DFT results

ZrC₂O₅ (P1̄) | HSE06+D3 | heat of formation -2.03 eV atom⁻¹